Q: What does r2SCAN+rVV10 give for amorphous In73Si14W13 oxide (remark: a learned potential made the glass)?
A: The electronic dielectric constant is 4.07 and the static dielectric constant is 15.0.